1. OH-terminated m-ZrO2(-111) (4.5 bridging OH nm⁻²), surface Zr atom (bonded to 6 O, and to O of the adsorbate; 1.6 Å below the adsorbate-free surface's top heavy atom; one of 2 alike) beside intact adsorbed Si(OEt)4, adsorbed at a surface density of 0.75 × 10¹⁴ per cm²: PBEsol ΔSCF on r2SCAN+rVV10 geometries (remark: its lab check passed, but had no case like this; its calibration, in a metal, may not carry over; a bond of the surface opens; less sure for a transition metal in a compound) Zr 3d5/2 BE (vs. E_vac of the adsorbate-free surface, one-point calibration to experiment) 185.89 eV